{"compound": "reaction Al(C2H5)2(acac)* → Al(C2H5)(acac)* + C2H5* on Al/Cu-terminated θ-CuAl2(101)", "system": "acac: acetylacetonate", "method": "rev-vdW-DF2", "remark": "the saddle has no imaginary mode on a rigid slab; the surface itself rearranges; the barrier may be too low, as DFT didn't follow the whole path; the barrier may be far too high, as the path may not begin at the reactant's lowest pose", "Al–C distance in the transition state, breaking bond [Å]": 2.36, "Bader charge on the adsorbate in the transition state (net) [e]": -1.39, "zero-point energy contribution to the forward activation barrier [eV]": -0.02}
{"compound": "MoOF4 adsorbed on Mo(110) precovered with 14.3 Al per nm²", "system": "1.12 nm² cell", "method": "rev-vdW-DF2", "remark": "this method missed its lab check on clean surfaces; an adsorbed state may be short-lived; it may split as it lands", "adsorption energy E_ads (negative = bound) [eV]": -3.28, "adsorption energy penalty vs. the clean surface (positive = weaker binding) [eV]": 0.32}
{"compound": "the reaction Ni(tmeda)(CH3)Cl* → Ni(tmeda)Cl* + CH3* on Ni(111)", "system": "tmeda: tetramethylethylenediamine", "method": "r2SCAN+rVV10//rev-vdW-DF2", "remark": "the same calculation in rev-vdW-DF2 missed its lab check; the barrier may be far too high, as the path may not begin at the reactant's lowest pose; the saddle is mainly another motion than the bond's breaking; further bonds break past the saddle", "forward activation barrier from the adsorbed reactant [eV]": 0.83}
{"compound": "hexagonal lanthanum sesquioxide", "space_group": "P-3m1", "system": "C substituting for O, charge 0, spin 1, on the O site with 6 La at a mean 2.73 Å, about C2h symmetry, nucleus: O with 4 La at 2.36 to 2.43 Å, 4.6 Å from the atom with the most spin, mean of 4 alike", "method": "r2SCAN on HSE06 geometries", "remark": "in a test radical the isotropic part was over 25% off the all-electron value", "Fermi contact hyperfine coupling a_iso of ¹⁷O [MHz]": -0.54, "¹⁷O dipolar hyperfine coupling T (A∥ = a_iso + 2T) [MHz]": -0.29}